formula; symmetry; case; functional; remark; result
chalcopyrite ZnSiSb2; -; -0.5% biaxial strain in the (100) plane; optB88-vdW; -; "elastic strain energy 0.371 meV per atom; mean in-plane stress (negative in compression) -0.400 GPa"
BeO; P42/mnm; +1% uniaxial strain along [001], other dimensions held; Tersoff (force field); -; "elastic strain energy 1.204 meV per atom; uniaxial stress (tension positive) 4.830 GPa"
hexagonal KInO2; P6_3/mmc; +2% biaxial strain in the (11-20) plane, other dimensions held; N12; -; "elastic strain energy 6.899 meV per atom; mean in-plane stress (negative in compression) 3.954 GPa"
trigonal SiP (silicon phosphide); P-3m1; +1% biaxial strain in the (0001) plane; r2SCAN+rVV10; -; "elastic strain energy 2.603 meV per atom; mean in-plane stress (negative in compression) 2.022 GPa"
2H-ScCuO2; P6_3/mmc; +2% uniaxial strain along [0001]; PET-OMat-S+D3(BJ) (machine-learned potential); -; "elastic strain energy 4.892 meV per atom; uniaxial stress (tension positive) 6.213 GPa"
tetragonal CsKNa2Te2; P4mm; -1.2% biaxial strain in the (110) plane; mBEEF; -; "elastic strain energy 1.315 meV per atom; mean in-plane stress (negative in compression) -0.292 GPa"
zinc-blende ZnTe; -; +4.5% shear strain between [001] and [110]; PBEsol; -; "elastic strain energy 5.693 meV per atom; shear stress component 1.454 GPa"
monoclinic ScAg3As2O8; C2/m; +1% uniaxial strain along [010]; MACE-MPA-0 (machine-learned potential); -; "elastic strain energy 0.377 meV per atom; uniaxial stress (tension positive) 0.854 GPa"
trigonal KNaCu2Se2; P-3m1; -1% biaxial strain in the (0001) plane; r2SCAN; -; "elastic strain energy 2.168 meV per atom; mean in-plane stress (negative in compression) -1.612 GPa"
cubic LiScNiSi; F-43m; -1.2% biaxial strain in the (001) plane; r2SCAN; -; "elastic strain energy 2.753 meV per atom; mean in-plane stress (negative in compression) -2.856 GPa"
antifluorite Li2Te; Fm-3m; -1.5% biaxial strain in the (001) plane; SevenNet-0 (machine-learned potential); -; "elastic strain energy 1.280 meV per atom; mean in-plane stress (negative in compression) -0.585 GPa"
B2 cobalt aluminide; -; +1.5% shear strain between [001] and [110]; MEAM (force field); -; "elastic strain energy 1.142 meV per atom; shear stress component 2.090 GPa"
tetragonal CaCu2SiS4; I-42m; +0.8% uniaxial strain along [100]; PBEsol; -; "elastic strain energy 0.163 meV per atom; uniaxial stress (tension positive) 0.345 GPa"
tetragonal Co4Ga3Ge; P4/mmm; -0.5% uniaxial strain along [110]; HSE06; doubtful; "elastic strain energy 0.203 meV per atom; uniaxial stress (tension positive) -1.036 GPa"
tetragonal Si2CGe; P-4m2; -1.5% uniaxial strain along [100], other dimensions held; HSE06; -; "elastic strain energy 2.999 meV per atom; uniaxial stress (tension positive) -4.261 GPa"
wurtzite cadmium selenide; P6_3mc; -0.5% biaxial strain in the (0001) plane; PBEsol; -; "elastic strain energy 0.445 meV per atom; mean in-plane stress (negative in compression) -0.427 GPa"
trigonal SrBi2S6; P-31m; +1% uniaxial strain along [1-100]; r2SCAN; -; "elastic strain energy 0.274 meV per atom; uniaxial stress (tension positive) 0.303 GPa"
monoclinic K2Cd2OSe2; C2/m; -1.5% biaxial strain in the (010) plane; MS-PBEl; -; "elastic strain energy 2.097 meV per atom; mean in-plane stress (negative in compression) -0.781 GPa"
hexagonal KIF2; P6_3/mmc; +3% biaxial strain in the (10-10) plane, other dimensions held; LDA+SOC; -; "elastic strain energy 6.898 meV per atom; mean in-plane stress (negative in compression) 1.463 GPa"
rhombohedral ordered Sn0.1Ge0.3Si0.6; R3m; +1.2% biaxial strain in the (0001) plane; MACE-MPA-0 (machine-learned potential); -; "elastic strain energy 2.983 meV per atom; mean in-plane stress (negative in compression) 1.731 GPa"
PdPt2Bi2; R-3m; +1% biaxial strain in the (0001) plane; SevenNet-0 (machine-learned potential); -; "elastic strain energy 1.416 meV per atom; mean in-plane stress (negative in compression) 0.999 GPa"
hexagonal BaMgPH; P6_3mc; -2% biaxial strain in the (0001) plane; PET-OMAD-S+D3(BJ) (machine-learned potential); -; "elastic strain energy 5.794 meV per atom; mean in-plane stress (negative in compression) -2.383 GPa"
CuInTe2; I-42d; -2% uniaxial strain along [100]; r2SCAN; -; "elastic strain energy 1.387 meV per atom; uniaxial stress (tension positive) -0.718 GPa"
alpha-rhombohedral boron; -; -1.2% biaxial strain in the (0001) plane; r2SCAN+D4; -; "elastic strain energy 3.873 meV per atom; mean in-plane stress (negative in compression) -7.424 GPa"